First-principles data

- W2CoIr3 intermetallic in R-3m, fixed Nb2CoIr3 cell: MS-PBEl magnetic moment 0.33 μB per atom
- ZnAg2SiTe4 in I-4: DFT-r2SCAN volume 29.9 Å3/atom
- TiCrRu4Ir2 intermetallic in Cmmm: DFT-r2SCAN average DOS within approximately ±0.4 eV of the Fermi level 0.938 states/eV per atom, max. Γ phonon freq. (computed cell) 245.3 cm⁻¹
- lanthanum silver oxide LaAgO3 in R-3c, fixed LaCuO3 cell: DFT-HSE06 softest optical mode frequency at q = 0 (negative if unstable) -243.9 cm⁻¹
- copper chromium selenide CuCrSe2 in R3m, at 5 GPa: DFT-HSE06 softest optical mode frequency at q = 0 (negative if unstable) 82.86 cm⁻¹
- hafnium zirconium molybdenum nitride Hf2Zr3MoN6 in P-62m: TM volume 11.5 Å3/atom
- KLaSrSSe2 in Cmcm: r²SCAN+D3(BJ)-ATM (remark: doubtful) harmonic mean of the directional hole effective masses 0.901 m_0
- HfH2S2 in C2/m: HSE06+D3(BJ) calculated bandgap 1.97 eV
- lanthanum yttrium molybdenum oxide La2YMoO6 in P1: WC (remark: not the ground state; doubtful: it includes the strain energy of another functional's geometry) formation energy per atom -3.15 eV/atom
- Al5P3As2 in Imm2: GFN1-xTB (tight binding) volume 21.5 Å3/atom
- 3R-WS2, -1.6% strain applied along the [1-100] axis: DD-RSH-CAM calculated bandgap 1.76 eV [experiment: unstrained WS2 (3R, R3m): optical gap = 2.07 eV]
- indium aluminum selenide In3AlSe6 in Cm: DFT (LDA) (remark: doubtful: the gap is so narrow that the bands may be inverted) conduction-band effective mass 0.31 m_0
- barium bismuth niobium oxide Ba2BiNbO6 in C2/m: MACE-MPA-0 (machine-learned potential) (remark: without LO-TO splitting) highest optical phonon frequency at Γ 704 cm⁻¹
- cadmium gallium telluride CdGa2Te4 in R-3m, fixed MgGa2Te4 cell: r²SCAN+D3(BJ) mean nearest-neighbour distance 2.629 Å, mean distance d_avg of the 6 nearest atoms from the Cd site 2.913 Å
- cristobalite-type GeO2 in P41212: DFT (LDA) (remark: without LO-TO splitting) highest optical phonon frequency at Γ 874 cm⁻¹ [experiment: GeO2 (rutile, P42/mnm): highest zone-centre phonon = 870 cm⁻¹ (single crystal, B2g, Raman)]
- MnFeAuC in P2/m: DFT (LDA) (remark: doubtful: it includes the strain energy of another functional's geometry) alloy formation enthalpy from the R-3m parent compounds Mn2AuC and Fe2AuC -9.565 meV per atom